Computed values

half-Heusler MgPtSb [F-43m], +1% biaxial strain in the (110) plane | GGA-PBEsol | density of states within about 0.2 eV of the Fermi level: 0.415 states/eV per atom | mean Fermi velocity: 7.833 10⁵ m/s | energy relative to the unstrained cell: 1.848 meV/atom | mean in-plane stress, positive in tension: 1.389 GPa
CdSnTe4Zn2 [No. 82], ε = +1.5% along [001], all other strain components zero | LDA | energy relative to the unstrained cell: 1.038 meV/atom | uniaxial stress, positive in tension: 0.723 GPa
O2PbV [No. 166], -1% [11-20] uniaxial strain | BEEF-vdW | theoretical band gap: 0.00 eV
GaAlN2 [R-3m] | PET-OMAD-S (machine-learned potential) | volume: 8.8 Å³/atom
Al3Ga2N3P2 [No. 160] | HSE (remark: without LO-TO splitting) | highest zone-center phonon: 750 cm-1
Ag2AuCd5 [No. 71] | HSE12s (remark: doubtful: the cell and its end members may not have kept one structure) | energy of mixing from Au3Ag and Cd3Ag in the Cmmm structure: -63.56 meV/atom
ruthenium tetroxide [No. 121], under 3 GPa | MN12-SX | theoretical band gap: 3.70 eV
Ag2MgS4Si [No. 111] | mBEEF | volume: 21.9 Å³/atom